First-principles data

Calculations on LuInGa2O6 [R3] (-1.6% biaxial strain in the (0001) plane) with DFT-PBEsol (remark: doubtful) yield a harmonic mean of the directional hole effective masses of 2.259 m₀.